AgAu(001) surface (Pmma), 15.0 Å slab by LDA (remark: doubtful) -> electronic DOS in a window of about ±0.2 eV centered on the Fermi energy 0.291 states/eV per atom
Pd5NbMg4 (P4/mmm), neutral Pd vacancy (site 2 of 3), cell size N_atoms = 40 by GGA-PBEsol -> electronic DOS in a window of about ±0.4 eV centered on the Fermi energy 0.407 states/eV per atom
SnGe10Si (Cm), neutral Si interstitial, 36-atom cell by MS-B86bl -> calculated electronic gap between occupied and empty levels 0.000 eV
InCu3Ag(001) surface (P-1), 18.2 Å slab by HSE -> calculated E_g 0.00 eV
Hf6Sb2As(10-10) surface (P-62m), 12.9 Å slab by vdW-DF -> E_vac − E_F 3.60 eV
Al2InBP4 (C2), Si dopant on a B site, 1-in-6 replacement by r²SCAN+SOC -> substitution energy E_sub -0.69 eV
NiMo4Ta5(110) surface (P4/mmm), 4.5 Å slab by r²SCAN -> E_vac − E_F 4.55 eV
PtNi4Pd4 (I4/mmm) by PBEsol+DMFT -> max. long-lived d moment (PM state) 0.528 Bohr magnetons, instantaneous d-shell moment (maximum over sites) 1.056 Bohr magnetons, mass enhancement factor 2.122
ordered Ba0.75Ca0.25 (Fm-3m) by HSE -> electronic DOS in a window of about ±0.4 eV centered on the Fermi energy 1.271 states/eV per atom
MoW6(001) surface (Fmmm), 15.6 Å slab by HSE -> electronic DOS in a window of about ±0.2 eV centered on the Fermi energy 0.468 states/eV per atom
OsHCl6 (C2/m), Mn dopant on an Os site, 1-in-4 replacement by r²SCAN+rVV10 -> length of lattice vector a 6.162 Å, lattice parameter b 10.42 Å, c-axis lattice parameter 6.043 Å, average distance from the dopant site to its 6 nearest neighbors 2.262 Å, relative change in mean atomic volume -0.692 %
MgZr4Cu (P4/mmm), neutral Cu vacancy, 24-atom cell by HSE -> electronic DOS in a window of about ±0.4 eV centered on the Fermi energy 0.609 states/eV per atom
ordered Mg0.5Zn0.5S(010) surface (Pnma), 9.1 Å slab by HISS -> calculated E_g^dir 3.893 eV
geikielite (magnesium titanate), Ba dopant on a Mg site, 1-in-14 replacement by mBEEF (remark: doubtful: it includes the strain energy of another functional's geometry) -> substitution energy E_sub 2.20 eV
Mg6TeSe5 (C2/m) by GGA-PBEsol -> B_0 61 GPa
barium iron tantalate (Fm-3m), neutral Ta vacancy, pure-element reservoirs, 40-atom supercell by r²SCAN (remark: not the ground state; doubtful) -> E_form 12.66 eV
A15 Mo3Ge, neutral Ge vacancy, 32-site supercell, μ_Ge at the Ge-rich limit by SCAN (remark: doubtful: it includes the strain energy of another functional's geometry) -> E_form 2.99 eV
Ir2VTe4Se2 (Cm) by SevenNet-0 (machine-learned potential) -> transverse elastic wave velocity in the polycrystal 1.407 km s⁻¹, elastic Debye temperature θ_D 164.2 K
Ba3Ge2Si2 (Immm), Al substituting for Si, 1 in 10 by r²SCAN (remark: doubtful: the cells may differ in a second way, such as a distortion that only some of them made, so their differences needn't come from the stated change) -> substitution energy E_sub -0.20 eV
RbMgBiCl6 (P312), neutral H interstitial, 27-atom cell by r²SCAN -> total spin magnetic moment of the cell 1 Bohr magnetons, maximum local spin moment 0.436 Bohr magnetons
MnP-type platinum silicide(110) surface, 4.5 Å slab by GAM (remark: doubtful: it includes the strain energy of another functional's geometry) -> γ_surf 1.30 J/m²
ordered Hf1.75Ti1.25N4 (Pm) by r²SCAN (remark: doubtful: the cell and its end members may not have kept one structure) -> energy relative to the composition-weighted average of Hf3N4 and Ti3N4 in their Pnma forms 26.66 meV per atom
InTi2S(11-20) surface (R3m), 5.0 Å slab by PET-OMAD-S (machine-learned potential) -> γ_surf 1.29 J/m²
Fe2Si (P-3m1), Bi substituting for Si, 1 in 12 by GGA-PBEsol -> substitution energy E_sub 4.77 eV
Cu2HgGeS3Se (Cm), (010) surface, 11.7 Å film by GGA-PBEsol -> ionization energy 5.52 eV
Ru5WSi4 (P4/mmm), neutral Ru antisite on the W site, cell size N_atoms = 40 by r²SCAN -> electronic DOS in a window of about ±0.4 eV centered on the Fermi energy 0.255 states/eV per atom
W13Ta3 (Amm2), neutral Ta vacancy (next to 1 Ta and 7 W), 32-site supercell, μ_Ta at the Ta-rich limit by PET-OMAD-S (machine-learned potential) -> E_form 4.13 eV
Ba6PN2(010) surface (C2/m), 6.2 Å slab by r²SCAN -> γ_surf 0.36 J/m²
SnPd2Se3(0001) surface (P-3m1), 15.0 Å slab by HSE -> calculated E_g 0.00 eV
2H delafossite copper aluminum oxide, P dopant on a Cu site, 1-in-8 replacement by HSE -> calculated electronic gap between occupied and empty levels 0.000 eV
hexagonal molybdenum disilicide, Sb dopant on a Mo site, 1-in-9 replacement by HSE -> calculated electronic gap between occupied and empty levels 0.000 eV
CrMoBa2O6 (Fm-3m) by GAM (remark: doubtful) -> electronic DOS in a window of about ±0.4 eV centered on the Fermi energy 0.320 states/eV per atom, spin polarisation of the electronic states near the Fermi level -61.49 %, maximum local spin moment 2.752 Bohr magnetons